formula & case & method & remark & ¹⁷O quadrupole coupling constant (C_Q) [MHz] & η$_{Q}$ \\
\hline
amorphous InGaZnO$_{4}$ (a-InGaZnO$_{4}$) & O atom (bonded to 1 In, 2 Ga and 1 Zn; 3.33 Å from the defect) at an O vacancy holding one H (charge -1; as H on metal; the missing O was bonded to 2 In, 1 Ga and 1 Zn; nearest metals In at 1.6 Å, In at 2.0 Å, Zn at 2.2 Å, Ga at 3.3 Å and Ga at 3.4 Å) & r2SCAN & such values missed their lab check; a learned potential made the glass; metals trap two of the electrons, and in HSE06 such forms are almost never as stable as charge +1 & 3.14 & 0.70 \\